First-principles data

WVS4 in P-6m2, hexagonal, neutral vacancy on the S sublattice (v_S) (next to 3 W), calculated in a cell of 24 atoms | PBE+D3(BJ) | electronic density of states near the Fermi level (within about 0.4 eV): 0.341 states/eV per atom | spin polarisation in the vicinity of the Fermi level: -21.70 % | total spin magnetic moment of the cell: 3.128 μ_B | maximum site-projected spin moment: 0.725 μ_B
monoclinic GaTe in C2/m | PBE0@PBE | calculated Eg^dir: 1.885 eV [measured: band gap 1.8 eV (layered, 0 K)]
CuCd2GaS4 in I-42m, Mg substituting for Cu, 1 in 5 | r2SCAN | calculated maximum bandgap in the neighbourhood of the Fermi energy: 0.895 eV | calculated gap between the highest occupied and lowest unoccupied levels: 0.000 eV
Ca3In2As4 in Pnnm, orthorhombic, (001)-oriented surface, d_slab = 8.7 Å | PBE | calculated Eg^dir: 0.438 eV